DFT results

Crystal	Symmetry	Functional	ΔE_mix vs. Pm-3m MnNi3 and Pm-3m SnNi3 [meV per atom]	Poisson's ratio νH in the Hill approximation	Longitudinal sound speed in the polycrystalline material [km/s]	Transverse sound velocity vt of the polycrystalline aggregate [km/s]	Debye characteristic temperature from elastic data [K]
cubic Ni6SnMn	Fm-3m, No. 225	DFT (PBEsol)	42.80	0.305	5.712	3.023	443.6